Simulation summary

Q: What does r²SCAN give for the (112) surface of UNi2B2C (I4/mmm) (ending in B over UNi2C)?
A: The work function is 3.8 eV.